First-principles data

Task: estimate the r2SCAN meta-GGA result for a Tc substitutional on Sn in rutile SnO2 (space group P42/mnm, #136) (energetically preferred configuration in each charge state) (remark: not checked against measurements).
Answer: relaxation volume (charge 0) -2.6 Å³

Task: estimate the DFT (PBEsol) result for interstitial Co in rutile GeO2 (space group P42/mnm) (in the lowest form on its migration path) (remark: a rival form or path lies close; not checked against measurements).
Answer: relaxation volume (charge +3, Fermi level at the valence band top) 15.4 Å³ and relaxation volume (charge +3, Fermi level at the conduction band bottom) 40.1 Å³

Q: What does HSE06 hybrid DFT give for a vanadium substitutional on Si next to the C self-interstitial in 4H-SiC (energetically preferred configuration in each charge state) (remark: not checked against measurements)?
A: The relaxation volume (charge -1, Fermi level at the valence band top) is 13.7 Å³, the relaxation volume (charge -1, Fermi level at the conduction band bottom) is 13.3 Å³, the slope of the formation energy with tensile biaxial strain in the (001) plane (charge -1, Fermi level at the valence band top) is -156 meV/% and the slope of the formation energy with tensile strain under uniaxial stress along [100] (charge -1, Fermi level at the valence band top) is -62 meV/%.

Task: estimate the DD-r2SCAN result for La on Hf's site next to interstitial Cu in monoclinic HfO2 (space group P21/c) (in its lowest form at each charge) (remark: not checked against measurements).
Answer: relaxation volume (charge +1, Fermi level at the valence band top) 20.7 Å³ and relaxation volume (charge +1, Fermi level at the conduction band bottom) 22.0 Å³

Q: What does r2SCAN meta-GGA give for a Ga–Zn defect pair (Ga_As–Zn_Ga) in GaAs (energetically preferred configuration in each charge state)?
A: The relaxation volume (charge -1, Fermi level at the valence band top) is 5.6 Å³, the relaxation volume (charge -1, Fermi level at the conduction band bottom) is -12.1 Å³, the slope of the formation energy with tensile biaxial strain in the (001) plane (charge -1, Fermi level at the valence band top) is -29 meV/%, the slope of the formation energy with tensile strain under uniaxial stress along [110] (charge -1, Fermi level at the valence band top, minimum over orientations) is -47 meV/% and the slope of the formation energy with tensile strain under uniaxial stress along [110] (charge -1, Fermi level at the valence band top, maximum over orientations) is 19 meV/%.

Task: estimate the HSE06 hybrid DFT result for Au on Si's site next to In on Si's site in diamond cubic Si (space group Fd-3m) (in its lowest form at each charge) (remark: the spin is unsure).
Answer: relaxation volume (charge 0) 14.7 Å³, slope of the formation energy with tensile biaxial strain in the (001) plane (charge 0) -113 meV/%, slope of the formation energy with tensile strain under uniaxial stress along [110] (charge 0, minimum over orientations) -91 meV/% and slope of the formation energy with tensile strain under uniaxial stress along [110] (charge 0, maximum over orientations) -14 meV/%

Task: estimate the HSE06 hybrid DFT result for a F–Mg defect pair (F_O–Mg_Si) in low quartz (SiO2) (energetically preferred configuration in each charge state) (remark: not checked against measurements).
Answer: relaxation volume (charge 0) 17.9 Å³

Task: estimate the DFT (PBEsol) result for interstitial Fe in theta-Al2O3 (lowest-energy state along the hop path) (remark: not checked against measurements).
Answer: relaxation volume (charge +1, Fermi level at the valence band top) 12.6 Å³ and relaxation volume (charge +1, Fermi level at the conduction band bottom) 19.7 Å³